Computed values

We ran PBEsol on SnC7 (space group P-43m) and found that its harmonic average of the effective mass of holes over crystal directions is 0.371 m0, its Voigt–Reuss–Hill shear modulus is 204.4 GPa, its Young's modulus (Voigt–Reuss–Hill average) is 494.3 GPa, its maximum phonon frequency at Γ (simulation cell) is 1166 cm⁻¹, its mixing enthalpy (reference states: Sn and C, both in space group Fd-3m) is 1306 meV atom⁻¹ and its ν (Hill average) is 0.209.
We ran MS-B86bl on an atomically thin sheet of S2 V3 (space group I4/mmm) (thickness of 3 layers) and found that its calculated E_gap is 0.00 eV.
We ran HSE03 on the (0001) facet of Al4 Co3 (space group R-3m) (12.8 Å thick) and found that its vacuum work function is 4.37 eV.
When the (100) facet of Al2 Au1 La1 Pt1 (space group P4/nmm) (6.6 Å thick) is calculated with HSE06, the calculated E_gap is 0.00 eV.
We ran r2SCAN+D3(BJ) on a neutral missing Br atom in Br1 I1 O2 Y2 (space group P4mm) (cell size N_atoms = 48) and found that its average outward relaxation of the first-neighbor shell around the defect is -0.001 angstrom and its max. displacement of host atoms is 0.036 angstrom.
When a substitutional S impurity at the Cl site (site 1 of 2) in Cl3 H1 Rb4 (space group Cmmm) (1/12 substitution) is calculated with HSE06, the calculated width of the largest electronic gap close to E_F is 3.425 eV, the calculated HOMO-LUMO energy gap ΔE_HL is 1.188 eV, the total spin moment m_s of the cell is 1 μB and the maximum site-projected spin moment is 0.502 μB.
We ran HSEsol on B2 Hg1 O6 Sn1 (space group R-3) and found that its calculated E_gap is 3.58 eV.
We ran r2SCAN on the (010) facet of Co1 Fe3 Mn1 (space group Cmmm) (9.9 Å thick) and found that its density of states within about 0.2 eV of the Fermi energy is 0.718 states/eV per atom, its electron spin polarization in an energy window around E_F is -53.61 % and its maximum site-projected spin moment is 3.415 μB.
When I2 La2 Pb1 (space group P-3m1) is calculated with HSE06+D3(BJ), the electron effective mass is 0.30 m0.
We ran HSE06 on Ni substituting for Si in tetragonal SiS2 (space group I-42d) (1 in 8) and found that its calculated width of the largest electronic gap close to E_F is 2.296 eV, its calculated HOMO-LUMO energy gap ΔE_HL is 0.997 eV, its total spin moment m_s of the cell is 2 μB and its maximum site-projected spin moment is 1.127 μB.
When a neutral Se vacancy (site 1 of 7) in V2Pt2SSe7 (space group Pm) (24-atom cell) is calculated with r2SCAN+D3(BJ), the average outward relaxation of the first-neighbor shell around the defect is 0.307 angstrom and the max. displacement of host atoms is 0.662 angstrom.
When the (100) facet of Ag3 Au4 Pd1 (space group I4/mmm) (6.1 Å thick) is calculated with r2SCAN, the density of states within about 0.2 eV of the Fermi energy is 0.295 states/eV per atom.